| crystal | symmetry | system | theory | remark | highest zone-center phonon frequency [cm⁻¹] |
|---|---|---|---|---|---|
| InB5N3P3 | Cm | - | PET-OMAD-S (machine-learned potential) | without LO-TO splitting | 1380 |
| KYCoCl6 | No. 149 | - | PET-OMat-S (machine-learned potential) | without LO-TO splitting | 260 |
| Cd7S2Se2Te3 | No. 160 | - | Stillinger-Weber (force field) | without LO-TO splitting | 347 |
| TaTiRh2 | No. 123 | - | PET-OMat-S (machine-learned potential) | without LO-TO splitting | 201 |
| ScCu | Pm-3m | on the lattice of ScAg | r2SCAN | without LO-TO splitting | 138 |
| YRuZn4 | No. 216 | - | rVV10 | without LO-TO splitting | 290 |
| Mg2Hg2Zn3S7 | No. 8 | - | MACE-MPA-0 (machine-learned potential) | without LO-TO splitting | 352 |
| Pb5MgSe3S3 | No. 123 | - | PET-MAD-S 1.6 (machine-learned potential) | without LO-TO splitting | 257 |
| LaZn3O4 | No. 223 | - | SevenNet-0 (machine-learned potential) | without LO-TO splitting | 427 |
| Na2Cd2PSb | No. 160 | - | PET-OMat-S (machine-learned potential) | without LO-TO splitting | 246 |
| BeHg3STe3 | No. 38 | - | PET-OMat-S (machine-learned potential) | without LO-TO splitting | 436 |
| BeAg2F4 | No. 121 | - | PET-MAD-S 1.6 (machine-learned potential) | without LO-TO splitting | 777 |
| Fe6Al2PN | No. 12 | - | PET-OMat-S (machine-learned potential) | without LO-TO splitting | 542 |
| InAl2As2Sb | Cm | - | HSE06 | without LO-TO splitting | 354 |
| Al13C2 | No. 166 | - | PBEsol | without LO-TO splitting | 832 |
| Sc2FeIn | No. 123 | - | PET-OMat-S (machine-learned potential) | without LO-TO splitting | 301 |
| MgCs2SiTeSe3 | Cm | - | PET-OMat-S (machine-learned potential) | without LO-TO splitting | 390 |
| Mg3Zn3Se2Te4 | No. 156 | - | MACE-MPA-0 (machine-learned potential) | without LO-TO splitting | 290 |
| diiron triselenide (Fe2Se3) | No. 148 | - | PET-OMat-S (machine-learned potential) | without LO-TO splitting | 237 |
| KHgSe | C2/m | - | PBEsol | without LO-TO splitting | 150 |
| AgCuIn2S4 | I-42m | - | PBEsol | without LO-TO splitting | 321 |
| Na4Al4As3P | No. 1 | - | PET-OMAD-S (machine-learned potential) | without LO-TO splitting | 386 |
| WCu7 | No. 139 | - | EAM (force field) | without LO-TO splitting | 236 |
| Cs2Zn2SbP | P-6m2 | - | SevenNet-0 (machine-learned potential) | without LO-TO splitting | 196 |
| C4H5N3Se | No. 2 | at 1.5 GPa | rVV10 | doubtful: the cell isn't fully relaxed; without LO-TO splitting | 3138 |
| K2SrPbSn2O7 | No. 143 | - | SevenNet-0 (machine-learned potential) | without LO-TO splitting | 747 |
| Mg2Hg4SSe5 | No. 156 | - | PET-MAD-S 1.6+D3(BJ) (machine-learned potential) | without LO-TO splitting | 356 |
| Fe2Pt5Zn | No. 139 | - | MACE-MPA-0 (machine-learned potential) | without LO-TO splitting | 242 |
| Re4FeAl5 | No. 123 | - | PET-OMat-S (machine-learned potential) | without LO-TO splitting | 341 |
| RbKNaSb | No. 186 | - | SOGGA | without LO-TO splitting | 151 |
| NbW2Al6 | No. 21 | - | PET-MAD-S 1.6 (machine-learned potential) | without LO-TO splitting | 374 |
| Nb2WGe2 | No. 127 | - | PET-OMat-S (machine-learned potential) | without LO-TO splitting | 285 |